First-principles data

crystal; symmetry; functional; colour CIELAB (L*); colour CIELAB (a*); colour CIELAB (b*); colour CIELAB (C*)
tetragonal PtNiTa4; P4/mcc, No. 124; r²SCAN; 79; 1; 2; 2
tetragonal Pt4Y2GeSi3; P-4m2, No. 115; r²SCAN; 74; 1; 12; 12
tetragonal AlPt6Rh; P4/mmm, No. 123; r²SCAN; 86; -1; 3; 3
hexagonal Hf2CAs; P6_3/mmc, No. 194; r²SCAN; 69; 2; 2; 3
hexagonal CuY2Si3; P6/mmm, No. 191; r²SCAN; 79; -3; 12; 12
tetragonal In2Pd2NiMg5; P4/mbm, No. 127; r²SCAN; 90; -2; 5; 5
LaAgZnGe2; I-4m2; r²SCAN; 76; -1; -3; 4
rhombohedral Cu2Mg2LaGe2; R-3m, No. 166; r²SCAN; 71; 6; -8; 10
monoclinic RhRuTa2; C2/m, No. 12; r²SCAN; 80; 0.00; 1; 1
cubic Tc2TaHf; Fm-3m, No. 225; r²SCAN; 77; -3; -6; 6
monoclinic Nb2CuS6; C2/m, No. 12; r2SCAN+rVV10; 68; -1; 6; 6
orthorhombic Ru4CaSi2; Cmmm, No. 65; r²SCAN; 83; -1; -3; 3